{"compound": "Na2ZnSiSe4", "space_group": "I-4, tetragonal", "system": "at 6 GPa", "method": "DFT-PBEsol", "mean electron effective mass [electron masses]": 0.20}
{"compound": "LuMoN2", "space_group": "R-3m, rhombohedral", "system": "at the lattice parameters of ScMoN2", "method": "DFT-r2SCAN", "mean distance to the nearest neighbour [Å]": 2.172, "mean distance from the Lu site to its 6 nearest neighbours [Å]": 2.233}
{"compound": "Ca2ZrTiO6", "space_group": "P4/mmm, tetragonal", "method": "evGW0@PBEsol", "computed smallest direct gap [eV]": 4.490, "median energy of the optical transitions [eV]": 9.588}
{"compound": "Co2PdSi2", "space_group": "P4/mbm, tetragonal", "system": "(100)-plane biaxial strain: +2.4%, cell clamped out of plane", "method": "TASK", "density of states within about 0.2 eV of the Fermi level [states/eV per atom]": 0.512}
{"compound": "LiSc2CSn", "space_group": "P4/mmm, tetragonal", "method": "LAK", "volume [Å³ per atom]": 18}
{"compound": "WNi8", "space_group": "I4/mmm, tetragonal", "method": "r²SCAN+rVV10", "volume [Å³ per atom]": 11}
{"compound": "WVSi3C5", "space_group": "P3m1", "method": "PET-OMat-S (machine-learned potential)", "volume [Å³ per atom]": 11}
{"compound": "Li2SrCrO4", "space_group": "I-42m, tetragonal", "method": "DFT-r2SCAN", "net magnetic moment [μB per atom]": 0.2}